compound  system  method  remark  shortest Re-Re distance within the cluster [Å]  shortest distance to a surface Si atom [Å]  net Bader charge on the cluster [e]  net Hirshfeld spin moment on the cluster [μB]  adhesion energy against the free cluster frozen in this shape (positive if bound) [eV]
5-atom Re cluster on the clean TiSi2 (C54) (001) surface  most favorable stacked or standing-up configuration  r2SCAN+rVV10  the thin slab distorts; the surface is metastable, as it has a lower form  2.48  2.36  -2.32  0.1  17.34